{"compound": "RhNi5In3Sn3", "space_group": "Pmm2", "system": "neutral In vacancy (next to 3 In and 6 Ni), 24-atom cell", "method": "PBEsol", "density of states within about 0.4 eV of the Fermi energy [states/eV per atom]": 0.535}
{"compound": "Zr₃TiSb₂As₂", "space_group": "P3m1, #156", "method": "optB88-vdW", "density of states within about 0.4 eV of the Fermi energy [states/eV per atom]": 0.405}
{"compound": "NbW₂SnS₈", "space_group": "P3m1, #156", "system": "In incorporated on the W sublattice (In_W) (site 2 of 2), on 1 of 6 sublattice sites", "method": "r2SCAN", "density of states within about 0.4 eV of the Fermi energy [states/eV per atom]": 0.339}
{"compound": "A15 V₃Sn", "system": "Mg incorporated on the Sn sublattice (Mg_Sn), on 1 of 8 sublattice sites", "method": "r2SCAN", "density of states within about 0.4 eV of the Fermi energy [states/eV per atom]": 1.321}
{"compound": "D019 Fe₃Ga", "space_group": "P6₃/mmc, #194", "system": "Ag incorporated on the Ga sublattice (Ag_Ga), on 1 of 6 sublattice sites", "method": "HSE06", "density of states within about 0.4 eV of the Fermi energy [states/eV per atom]": 0.387, "spin polarization ratio near the Fermi energy [%]": -46.22, "net μ_spin per cell [μB]": 49.58, "maximum atom-resolved spin moment [μB]": 2.977}
{"compound": "TaMoN", "space_group": "P4/nmm, #129", "method": "HSE06", "density of states within about 0.4 eV of the Fermi energy [states/eV per atom]": 0.223}
{"compound": "NbIr3", "space_group": "Pm-3m", "system": "Al substituting for Nb, 1 in 8", "method": "PBEsol", "density of states within about 0.4 eV of the Fermi energy [states/eV per atom]": 0.497}
{"compound": "Ti₃V₃C₅N", "space_group": "P4/mmm, #123", "method": "r²SCAN+D3(BJ)-ATM", "remark": "doubtful: the cells may be in different spin or electronic states, so their differences needn't come from the stated change", "density of states within about 0.4 eV of the Fermi energy [states/eV per atom]": 0.448, "spin polarization ratio near the Fermi energy [%]": 13.78, "maximum atom-resolved spin moment [μB]": 0.661}
{"compound": "TiPt₄S₄Se₆", "space_group": "P3m1, #156", "system": "neutral Ti interstitial (Tiᵢ), 45-site supercell", "method": "r²SCAN+D3(BJ)", "density of states within about 0.4 eV of the Fermi energy [states/eV per atom]": 0.331}
{"compound": "Th₅Pb₃", "space_group": "P6₃/mcm, #193", "system": "Y incorporated on the Th sublattice (Y_Th) (8-fold site), on 1 of 20 sublattice sites", "method": "r²SCAN+SOC", "density of states within about 0.4 eV of the Fermi energy [states/eV per atom]": 0.798}
{"compound": "NbIr8", "space_group": "I4/mmm", "system": "neutral Ir vacancy (next to 11 Ir and 1 Nb), 27-atom cell", "method": "HSE06", "density of states within about 0.4 eV of the Fermi energy [states/eV per atom]": 0.700}
{"compound": "In3Bi3S8", "space_group": "R-3m", "method": "r2SCAN", "density of states within about 0.4 eV of the Fermi energy [states/eV per atom]": 0.229}
{"compound": "La₂PtPd₅", "space_group": "Pbam, #55", "system": "Zn incorporated on the Pt sublattice (Zn_Pt), on 1 of 4 sublattice sites", "method": "HSE06", "density of states within about 0.4 eV of the Fermi energy [states/eV per atom]": 0.187}
{"compound": "Au₁₂AgIn₃", "space_group": "Amm2, #38", "system": "neutral antisite Ag on the In sublattice (Ag_In) (site 1 of 2), 32-site supercell", "method": "r²SCAN+SOC", "density of states within about 0.4 eV of the Fermi energy [states/eV per atom]": 0.301}
{"compound": "TaTi4C5", "space_group": "I4/m", "system": "F substituting for C (next to 2 Ta and 4 Ti), 1 in 15", "method": "HSE06", "density of states within about 0.4 eV of the Fermi energy [states/eV per atom]": 0.183}
{"compound": "Y₂NiZn₇", "space_group": "P4̄m2, #115", "system": "neutral vacant Zn site (Va_Zn) (site 5 of 5), 30-site supercell", "method": "LDA", "density of states within about 0.4 eV of the Fermi energy [states/eV per atom]": 0.611}
{"compound": "Pt₂Pd₄B", "space_group": "Fddd, #70", "system": "neutral vacant Pt site (Va_Pt), 28-site supercell", "method": "TM", "density of states within about 0.4 eV of the Fermi energy [states/eV per atom]": 0.941}
{"compound": "VPt₈", "space_group": "I4/mmm, #139", "system": "Ge incorporated on the Pt sublattice (Ge_Pt) (next to 10 Pt and 2 V), on 1 of 24 sublattice sites", "method": "PBEsol", "density of states within about 0.4 eV of the Fermi energy [states/eV per atom]": 0.943}
{"compound": "MgLaY", "space_group": "I4mm, #107", "system": "In incorporated on the Mg sublattice (In_Mg), on 1 of 9 sublattice sites", "method": "LDA", "density of states within about 0.4 eV of the Fermi energy [states/eV per atom]": 1.275}
{"compound": "Ba4GeP", "space_group": "P4/mmm", "system": "C substituting for P, 1 in 4", "method": "HSE06", "density of states within about 0.4 eV of the Fermi energy [states/eV per atom]": 0.424}
{"compound": "HfTiN₂Se", "space_group": "C2/m, #12", "method": "rVV10", "density of states within about 0.4 eV of the Fermi energy [states/eV per atom]": 0.109}
{"compound": "CaMg₃Zn₈", "space_group": "Cm, #8", "system": "neutral vacant Mg site (Va_Mg) (next to 4 Mg and 12 Zn), 36-site supercell", "method": "LDA", "density of states within about 0.4 eV of the Fermi energy [states/eV per atom]": 0.315}
{"compound": "Ti₃Cu₄In", "space_group": "P4/mmm, #123", "system": "Sn incorporated on the In sublattice (Sn_In), on 1 of 4 sublattice sites", "method": "r2SCAN", "density of states within about 0.4 eV of the Fermi energy [states/eV per atom]": 0.626, "spin polarization ratio near the Fermi energy [%]": 10.37, "net μ_spin per cell [μB]": 9.319, "maximum atom-resolved spin moment [μB]": 0.965}
{"compound": "PdAg2", "space_group": "Pnma", "method": "BEEF-vdW", "density of states within about 0.4 eV of the Fermi energy [states/eV per atom]": 0.338}
{"compound": "HfTaSe₂Te₂", "space_group": "P1̄, #2", "system": "neutral antisite Te on the Se sublattice (Te_Se) (next to 2 Hf and 1 Ta), 24-site supercell", "method": "HSE06+D3(BJ)", "density of states within about 0.4 eV of the Fermi energy [states/eV per atom]": 0.370}
{"compound": "GdCu5", "space_group": "F-43m", "system": "Mn substituting for Cu (6-fold site), 1 in 20", "method": "EV93", "density of states within about 0.4 eV of the Fermi energy [states/eV per atom]": 0.477, "spin polarization ratio near the Fermi energy [%]": -7.97, "net μ_spin per cell [μB]": 31.99, "maximum atom-resolved spin moment [μB]": 6.799}
{"compound": "hcp Ag", "space_group": "P63/mmc", "method": "vdW-DF-cx", "density of states within about 0.4 eV of the Fermi energy [states/eV per atom]": 0.281}
{"compound": "MnCuFe₃Al₃", "space_group": "Imm2, #44", "method": "PBEsol", "density of states within about 0.4 eV of the Fermi energy [states/eV per atom]": 0.941, "spin polarization ratio near the Fermi energy [%]": -11.12, "maximum atom-resolved spin moment [μB]": 2.388, "alloy formation enthalpy from the Immm parent compounds Mn₂Fe₃Al₃ and Cu₂Fe₃Al₃ [meV atom⁻¹]": 52.51}
{"compound": "Ca₂Ru₂O₇", "space_group": "I4₁/amd, #141", "system": "Cl incorporated on the O sublattice (Cl_O) (next to 4 Ca), on 1 of 28 sublattice sites", "method": "vdW-DF3-opt2", "density of states within about 0.4 eV of the Fermi energy [states/eV per atom]": 0.551}
{"compound": "barium hexafluororhodate(IV)", "space_group": "R3̄m, #166", "system": "O incorporated on the F sublattice (O_F), 8.33% O doping", "method": "AM05", "density of states within about 0.4 eV of the Fermi energy [states/eV per atom]": 0.599, "spin polarization ratio near the Fermi energy [%]": -32.40, "net μ_spin per cell [μB]": 1.332, "maximum atom-resolved spin moment [μB]": 0.544}
{"compound": "TiFe₄In", "space_group": "F4̄3m, #216", "method": "BEEF-vdW", "remark": "doubtful", "density of states within about 0.4 eV of the Fermi energy [states/eV per atom]": 0.781, "spin polarization ratio near the Fermi energy [%]": -10.91, "maximum atom-resolved spin moment [μB]": 2.007}
{"compound": "Ca2Ag5Zn5", "space_group": "Pmmm", "system": "neutral Ca-on-Ag antisite (next to 5 Ag, 3 Ca and 4 Zn), 24-atom cell", "method": "HSE06", "density of states within about 0.4 eV of the Fermi energy [states/eV per atom]": 0.361}